Calculated properties

According to r²SCAN+rVV10, Cl6 K3 Si1 (P-1, no. 2) has a formation energy from the elements of -1.88 eV atom⁻¹. At the r²SCAN+rVV10 level, Al1 K1 Mo2 O8 (P-3m1, no. 164) shows a shear modulus of 32 GPa and an E of 80 GPa. At the r2SCAN level, WRe2Ni2Os (P21/m) shows a mean atomic volume of 13.4 Å^3/atom. At the DFT (HSE06) level, F6 Fe1 K1 Rb2 (Fm-3m, no. 225) (start: HSE06) shows a HSE06 generalized Kohn–Sham gap underlying the G₀W₀ calculation of 5.29 eV. At the r²SCAN+rVV10 level, Re5 S2 Ta8 W3 (P4mm, no. 99) shows a mass density of 16.95 g/cc, an energy above the lowest-energy combination of other phases of 71 meV per atom, a cohesive energy per atom of 8.14 eV atom⁻¹ and a DOS at the Fermi level of 0.43 per eV per atom. At the r2SCAN level, Al2 P1 Rb1 S6 (I422, no. 97) shows a magnetic moment of 0.00 Bohr magnetons per atom. At the r²SCAN+U level, Al1 Mo2 O6 V1 (R-3, no. 148) shows a theoretical smallest direct band-gap energy E_g,dir of 1.25 eV. At the r2SCAN level, Al4 Fe1 Mn1 (F222, no. 22) shows a mean atomic volume of 13.7 Å^3/atom. According to r²SCAN+U, Ni1 O6 Ru1 Sr1 (P312, no. 149) has a maximum local magnetic moment of 0.96 μ_B, a magnetic polarization J of 0.20 T and an energetic preference for ferromagnetism over the lowest-lying alternative ordering of 8 meV per magnetic atom. According to r²SCAN+rVV10, Ge1 Se3 Ti1 (P-1, no. 2) has a maximum local magnetic moment of 0.65 μ_B, a magnetic polarization J of 0.00 T and an energetic preference for ferromagnetism over the lowest-lying alternative ordering of -43.7 meV per magnetic atom. According to PBE, Lu1 O3 Pr1 (Pnma, no. 62) has a formation energy from the elements of -3.37 eV atom⁻¹. According to r²SCAN+rVV10, Ni2CoO6 (P-31m) has a formation energy from the elements of -0.97 eV atom⁻¹.